Simulation summary

FeCuBi₂O₆ (No. 146) / r2SCAN+rVV10 (remark: not the ground state; doubtful) / theoretical HOMO-LUMO energy gap ΔE_HL 0.153 eV
RhPt₂Zn₃ (No. 123) / DFT (PBEsol) / E_form -0.51 eV atom⁻¹
Rh₃Co₇ (No. 187) / rSCAN / DOS within ~0.4 eV of E_F 0.875 states/eV per atom / electron spin polarization in an energy window around E_F -52.20 % / largest local spin magnetic moment μ_spin 1.963 μ_B
Nb₂Au (No. 69) / r2SCAN meta-GGA / bulk modulus 182 GPa
TaGaOBr2Cl2 (P1) / r2SCAN+rVV10 (remark: doubtful) / m_e* 0.93 mₑ
Ca₂SnTe₃ (No. 71) / HSE06 hybrid DFT / Hill-averaged shear modulus G_H 24.66 GPa / aggregate Young's modulus Y (VRH) 61.60 GPa / Poisson's ratio (Voigt–Reuss–Hill average) 0.249 / aggregate compressional wave velocity V_P 3.867 km s⁻¹ / transverse sound velocity v_t of the polycrystalline aggregate 2.236 km s⁻¹ / Debye temperature from elastic constants 231.2 K
In₄AlSb₅ (No. 119), (100) surface plane, 4.6 Å film / BEEF-vdW (remark: doubtful: it includes the strain energy of another functional's geometry) / surface energy σ 0.35 J/m2
CaZr₂TeO₈ (No. 65), substitutional phosphorus on the oxygen site (next to 1 Ca, 1 O and 2 Zr), 12.5% P / DFT-LDA / net spin magnetisation per cell 0.999 μ_B / largest local spin magnetic moment μ_spin 0.285 μ_B
PtPd₃Se₈ (No. 12), freestanding sheet, 1 layer / DFT-LDA / valence band maximum below the vacuum level 5.82 eV
Ru6Pt (R-3m), (0001) surface, 15.4 Å film / SCAN+rVV10 / theoretical band gap E_g 0.00 eV
Zn₈InGa₃Mg₄ (No. 2) / HSE06 hybrid DFT / E_form 0.00 eV atom⁻¹
La₂Pd₅Pt₃Al₆ (No. 6) / r2SCAN meta-GGA / E_form -0.98 eV atom⁻¹
TiPdGe (P-62m), Ag substituting for Ge (next to 6 Pd and 3 Ti), 1 in 9 / r2SCAN meta-GGA / length of lattice vector a 6.621 Å / unit cell dimension c 3.725 Å / mean distance between the dopant and its 9 nearest neighbours 2.678 Å / volumetric strain based on volume per atom 1.107 %
LaRhAsO (P4/nmm), (100) surface, 8.2 Å film / mBEEF / DOS within ~0.2 eV of E_F 0.199 states/eV per atom
PtTe₅ (No. 10) / DFT (PBEsol) / softest optical mode frequency at q = 0 (negative if unstable) 55.36 cm-1
beta-USi₂, (112̄0) surface plane, 8.0 Å film / SevenNet-0 (machine-learned potential) / surface energy σ 1.17 J/m2